DD-RSH-CAM gives a neutral As-site vacancy (site 2 of 3) in InAl3PAs3 [P3m1] (32-atom cell) (remark: doubtful) a net spin moment of the cell of 0.500 μB and a largest spin moment on one atom of 0.044 μB.
DFT-r2SCAN predicts that Mn2Pd6Ag [C2/m] (remark: not the ground state) has a net moment of 1.1 μB/atom.
SCAN gives a Sb substitutional on Zn in ZnGeH6 [R-3] (1 in 4) a density of states within about 0.4 eV of the Fermi level of 0.114 states/eV per atom.
DFT-r2SCAN gives a neutral Mo vacancy in Ti6Mo2SiC3 [C2] (24-atom cell) a density of states within about 0.4 eV of the Fermi level of 0.714 states/eV per atom.
DFT (LDA) gives a two-dimensional structure of indium(III) sulfide (In2S3) [Cm] (2 layers) (remark: doubtful) an ionization energy of 6.6 eV.
SevenNet-0 (machine-learned potential) gives VCo4Ni [C2/m] a bulk modulus of 163 GPa.
r2SCAN+SOC predicts that the MgIr2In(1 1 0) surface [Fm-3m] (11.1 Å film) has a work function of 4.6 eV.
DFT-HSE06 predicts that a B substitutional on Si in wurtzite-stannite Cu2CdSiSe4 (1 in 4) has a theoretical widest gap near the Fermi level of 1.622 eV and a theoretical gap between filled and empty levels of 0.000 eV.
DFT-PBEsol predicts that W substituting for Sc in zircon-type ScVO4 [I41/amd] (1 in 6) (remark: doubtful: the cell isn't fully relaxed) has a net spin moment of the cell of 0.852 μB and a largest spin moment on one atom of 0.261 μB.
optB88-vdW gives a neutral Zn-on-Au antisite in Ca2Au3Zn6 [P31m] (33-atom cell) a density of states within about 0.4 eV of the Fermi level of 0.410 states/eV per atom.
DFT-r2SCAN gives a P substitutional on Al in beta-aluminium titanate (1 in 12) a lattice constant a of 3.577 Å, a lattice constant b of 9.447 Å, a lattice constant c of 9.903 Å, a mean distance from the doped site to its 6 nearest neighbours of 2.132 Å and a change in volume per atom of 3.022 %.
DFT-r2SCAN predicts that a neutral Ag-site vacancy (site 1 of 3) in LaAg6Al6 [C2/m] (26-atom cell, from the pure elements) has a defect formation energy of 0.7 eV.